Y<sub>3</sub>ZrIr<sub>8</sub> (space group Cm), neutral point defect V<sub>Y</sub> (next to 12 Ir, 1 Y and 3 Zr), 36 atoms per supercell, pure elements as reference | PBEsol | formation energy 3.7 eV
MgFe<sub>2</sub>Pd<sub>9</sub> (space group P4/mmm), neutral point defect Pd<sub>Mg</sub>, 48 atoms per supercell, pure elements as reference | r2SCAN | formation energy 1.6 eV
Al<sub>2</sub>Si<sub>2</sub>O<sub>7</sub> (space group P2<sub>1</sub>/c), neutral point defect Si<sub>Al</sub>, 44 atoms per supercell, pure elements as reference | LDA (remark: doubtful: it includes the strain energy of another functional's geometry) | formation energy 4.4 eV
ordered AgIn<sub>0.5</sub>Ga<sub>0.5</sub>Te<sub>2</sub> (space group I-42m), neutral point defect V<sub>Te</sub>, 32 atoms per supercell, pure elements as reference | LDA (remark: doubtful: it includes the strain energy of another functional's geometry) | formation energy 2.5 eV
PtNiCu<sub>2</sub>Al<sub>6</sub> (space group P3m1), neutral point defect V<sub>Cu</sub> (next to 8 Al and 3 Pt), 30 atoms per supercell, pure elements as reference | HSE06 (remark: doubtful: it includes the strain energy of another functional's geometry) | formation energy 0.8 eV
HfCo3Al2 (space group P-3m1), neutral Hf-on-Al antisite (next to 3 Al, 8 Co and 3 Hf), 36-atom cell, from the pure elements | PBEsol | formation energy 0.8 eV
Ga<sub>4</sub>Al<sub>2</sub>As<sub>3</sub>Sb<sub>3</sub> (space group P3m1), neutral point defect Ga<sub>As</sub> (site 3 of 3), 36 atoms per supercell, pure elements as reference | PBEsol (remark: doubtful) | formation energy 2.1 eV
BaPtPdIn2 (space group P4/nmm), neutral In vacancy (4-fold site), 30-atom cell, from the pure elements | PBEsol | formation energy 2.0 eV
Sc<sub>2</sub>InS<sub>4</sub> (space group I4<sub>1</sub>/amd), neutral point defect V<sub>In</sub>, 28 atoms per supercell, pure elements as reference | r2SCAN+D3(BJ)-ATM | formation energy -0.6 eV
Hf3TiN4 (space group Cmmm), neutral N vacancy (next to 4 Hf and 2 Ti), 32-atom cell, from the pure elements | r2SCAN (remark: doubtful) | formation energy 3.4 eV
TiNb<sub>2</sub>Sb (space group P4<sub>2</sub>/mmc), neutral point defect V<sub>Nb</sub>, 32 atoms per supercell, pure elements as reference | HSE06 (remark: doubtful: it includes the strain energy of another functional's geometry) | formation energy 2.0 eV
Zr<sub>4</sub>GaSnN<sub>2</sub> (space group P-6m2), neutral point defect V<sub>Sn</sub>, 32 atoms per supercell, pure elements as reference | HSE06 (remark: doubtful: it includes the strain energy of another functional's geometry) | formation energy 2.2 eV
Hf<sub>2</sub>Pt<sub>9</sub>Ga (space group P4/mmm), neutral point defect Pt<sub>Hf</sub>, 24 atoms per supercell, pure elements as reference | r2SCAN+SOC | formation energy 5.2 eV
Au<sub>5</sub>AgSb (space group P4/mmm), neutral point defect V<sub>Au</sub> (10-fold site), 28 atoms per supercell, pure elements as reference | TM (remark: doubtful: it includes the strain energy of another functional's geometry) | formation energy 0.8 eV
ordered PtSSe<sub>0.75</sub>Te<sub>0.25</sub> (space group P3m1), neutral point defect H<sub>i</sub>, 36 atoms per supercell, pure elements as reference | optB88-vdW (remark: doubtful: it includes the strain energy of another functional's geometry) | formation energy 0.6 eV
ordered Ge<sub>0.5</sub>Si<sub>0.5</sub>C (space group R3m), neutral point defect V<sub>Si</sub>, 28 atoms per supercell, pure elements as reference | LDA (remark: doubtful: it includes the strain energy of another functional's geometry) | formation energy 4.4 eV
Ca<sub>2</sub>Pt<sub>4</sub>CuGe<sub>3</sub> (space group P-4m2), neutral point defect V<sub>Pt</sub> (site 3 of 3), 30 atoms per supercell, pure elements as reference | PBEsol | formation energy 1.4 eV
MgZr5In6 (space group P-1), neutral Zr vacancy (next to 8 In, 1 Mg and 3 Zr), 24-atom cell, from the pure elements | r2SCAN | formation energy 1.2 eV
YPtPdIn (space group P-3m1), neutral point defect V<sub>Pt</sub>, 32 atoms per supercell, pure elements as reference | revTPSS (remark: doubtful: it includes the strain energy of another functional's geometry) | formation energy 1.9 eV
Hf<sub>2</sub>TiVO<sub>8</sub> (space group Pmmm), neutral antisite vanadium on the hafnium sublattice (site 2 of 2), 36 atoms per supercell, pure elements as reference | r2SCAN (remark: doubtful) | formation energy 3.7 eV
Ge<sub>2</sub>Si (space group C222<sub>1</sub>), neutral point defect V<sub>Ge</sub> (site 1 of 3), 24-atom simulation cell, Ge-rich chemical potentials | PBEsol | formation energy 2.5 eV
Ca<sub>2</sub>YCu<sub>2</sub> (space group P4/mbm), neutral point defect O<sub>i</sub>, 30 atoms per supercell, pure elements as reference | r2SCAN-L (remark: doubtful: it includes the strain energy of another functional's geometry) | formation energy -6.0 eV
MgPt<sub>2</sub>Al (space group P4/mmm), neutral point defect Pt<sub>Al</sub>, 32 atoms per supercell, pure elements as reference | PBEsol | formation energy 1.9 eV
CaSb<sub>2</sub>F<sub>12</sub>, neutral point defect V<sub>F</sub> (site 1 of 6) in a sheet, 30 atoms per supercell, pure elements as reference | PBEsol | formation energy 3.6 eV
Cu<sub>2</sub>HfSSe<sub>2</sub> (space group P-1), neutral point defect Cu<sub>Hf</sub>, 24 atoms per supercell, pure elements as reference | vdW-DF3-opt1 (remark: doubtful: it includes the strain energy of another functional's geometry) | formation energy 4.7 eV
Ca<sub>2</sub>PdAl<sub>3</sub> (space group R-3m), neutral point defect V<sub>Ca</sub>, 24 atoms per supercell, pure elements as reference | r2SCAN | formation energy 2.0 eV
Ca<sub>3</sub>Cu<sub>2</sub>Zn<sub>2</sub>P<sub>4</sub> (space group P-3m1), neutral point defect V<sub>P</sub> (3-fold site), 33 atoms per supercell, pure elements as reference | r2SCAN+D4 | formation energy 4.7 eV
FeNi<sub>5</sub> (space group Amm2), neutral point defect V<sub>Ni</sub> (site 1 of 5), 36-atom simulation cell, Fe-rich chemical potentials | r2SCAN | formation energy 1.4 eV
La3IrNi2Sn3 (space group P31m), neutral Ir-on-La antisite, 27-atom cell, from the pure elements | HSE06 (remark: doubtful: it includes the strain energy of another functional's geometry) | formation energy 3.7 eV
SnSi3 (space group P-4m2), neutral Sn-on-Si antisite (site 3 of 5), 24-atom cell, Sn-rich | OFR2 (remark: doubtful: it includes the strain energy of another functional's geometry) | formation energy 0.4 eV
Mg<sub>2</sub>FeO<sub>4</sub> (space group I4<sub>1</sub>/amd), neutral point defect V<sub>Fe</sub>, 28 atoms per supercell, pure elements as reference | PBEsol | formation energy 7.6 eV
CaLa<sub>4</sub>Te<sub>5</sub> (space group I4/m), neutral point defect C<sub>i</sub>, 30 atoms per supercell, pure elements as reference | PET-OMat-S (machine-learned potential) | formation energy 1.4 eV